DFT-HSE06 run on MgSc2InN (P4/mmm), neutral In vacancy, 30-atom cell finished: D(E) averaged from about 0.4 eV below to about 0.4 eV above EF = 0.295 states/eV per atom
DFT-PBEsol run on chalcopyrite copper indium diselenide, gold substitutional on copper, 1 in every 8 substituted finished: ΔE_sub = 0.65 eV